Calculated properties

Compound	Space group	Theory	Remark	Result
Sc₃GaAl₃P₇	R3m	PET-MAD-S 1.6 (machine-learned potential)	without LO-TO splitting	highest phonon wavenumber at q = 0 (without LO–TO splitting) 455 cm-1
ZnS	P3m1	r²SCAN	-	lowest optical-branch frequency at the BZ center (negative for an imaginary mode) 12.10 cm-1